Simulation summary

r²SCAN+rVV10 gives a Ru atom (bonded to 4 O, and to 2 O of the surface) of intact adsorbed RuO4 on bare, unpassivated amorphous InGaZnO4 (surface coverage 0.86 nm⁻²) (remark: one small patch, and a learned potential made the glass) a shortest bond length Ru-O of 1.67 Å, a longest bond length Ru-O of 1.79 Å, a shortest bond length Ru-O (to the surface) of 2.09 Å, a longest bond length Ru-O (to the surface) of 2.42 Å and a height above the adsorbate-free surface's top heavy atom of 0.4 Å. r²SCAN+rVV10 gives a Ru atom (bonded to 4 O) of intact adsorbed RuO4 on Si(100)-(2×1) with two Cl atoms per dimer, one at each end (surface coverage 0.85 nm⁻²) (remark: at best metastable, as a reacted form is lower; a bond of the surface opens) a shortest bond length Ru-O of 1.67 Å, a longest bond length Ru-O of 1.91 Å and a height above the adsorbate-free surface's top heavy atom of 1.5 Å.